* CdBeTe2 (Pmn21): r²SCAN+rVV10 and r²SCAN (remark: signs depend on the cell's orientation) piezoelectric strain constant d15 1.5 pC/N, piezoelectric strain constant d24 2.1 pC/N, piezoelectric strain constant d31 -0.1 pC/N, piezoelectric strain constant d32 -0.4 pC/N, piezoelectric strain constant d33 -0.4 pC/N
* V3O4F2 (Pmn21): r²SCAN+U volume per atom 10.5 Å3/atom